Calculations on CoLi9Mg2O3 (P-3m1) with r²SCAN-L (remark: doubtful: it includes the strain energy of another functional's geometry) yield an energy of mixing from Li3MgO and Li3CoO in the Pm-3m structure of -30.19 meV/atom.